First-principles data

crystal  method  result
the gas-phase oxidative addition MoCl4 + GeH4 → MoH(GeH3)Cl4  ωB97X-D3(BJ)  Hirshfeld charge on the Mo in the first reactant 0.61 e; Ge-H distance (reacting bond in the second reactant) 1.53 Å; Ge-H Mayer bond order (reacting bond in the second reactant) 0.96; Hirshfeld charge on the Ge in the second reactant 0.24 e
the gas-phase oxidative addition Mo(EtCp)2 + CH3OH → MoH(CH3O)(EtCp)2  ωB97X-D3(BJ)  Hirshfeld charge on the Mo in the first reactant 0.36 e; O-H distance (reacting bond in the second reactant) 0.96 Å; O-H Mayer bond order (reacting bond in the second reactant) 0.98; Hirshfeld charge on the O in the second reactant -0.26 e